{"formula": "C₂₄H₃₈Si₂", "sg": "P1̄", "xc": "r2SCAN+rVV10", "average net Bader charge per Si atom [e]": 2.89, "average net Bader charge per C atom [e]": -0.27, "average net Bader charge per H atom [e]": 0.02}
{"formula": "Pt₃Cs₂Se₄", "sg": "Fmmm", "xc": "r2SCAN+rVV10", "average net Bader charge per Cs atom [e]": 0.80, "average net Bader charge per Pt atom [e]": -0.07, "average net Bader charge per Se atom [e]": -0.34}
{"formula": "Sc2CoPdGa4", "sg": "Amm2", "xc": "r2SCAN", "average net Bader charge per Sc atom [e]": 1.57, "average net Bader charge per Co atom [e]": -0.76, "average net Bader charge per Pd atom [e]": -1.26, "average net Bader charge per Ga atom [e]": -0.28}
{"formula": "MnGe₂F₆", "sg": "P2₁/c", "xc": "r2SCAN+U", "average net Bader charge per Mn atom [e]": 1.68, "average net Bader charge per Ge atom [e]": 1.50, "average net Bader charge per F atom [e]": -0.78}